Calculated properties

LiAgAlGaS4 in I-4 by GGA-PBEsol → shear modulus (Hill average) 21.99 GPa, Young's modulus (Hill average) 58.60 GPa, elastic constant C11 77.60 GPa, elastic constant C12 45.73 GPa, elastic constant C13 50.71 GPa
Cd2B2SiO7 in P-42_1m by GGA-PBEsol → electron effective mass 0.38 electron masses
TlAu2PO4 in I-42m by r²SCAN → onset of strong absorption (10 per μm) 2.220 eV, reflectance at 589 nm 24.14 %, refractive index at 589 nm 2.902, extinction coefficient at 589 nm 0.277, refractive index at 193 nm 2.171, extinction coefficient at 193 nm 1.332
CoAu5 intermetallic in P4/mmm by PBEsol+SOC → density of states within about 0.2 eV of the Fermi level 0.731 states/eV per atom, largest spin moment on one atom 1.774 μB, largest orbital moment on one atom, in size 0.061 μB